Computed values

wurtzite CuH
functional: r2SCAN+D4
calculated minimum direct band gap: 1.68 eV

BaHo2ZnO5 (space group #62)
functional: HSE06+D3
remark: 4f levels left out
calculated minimum direct band gap: 4.73 eV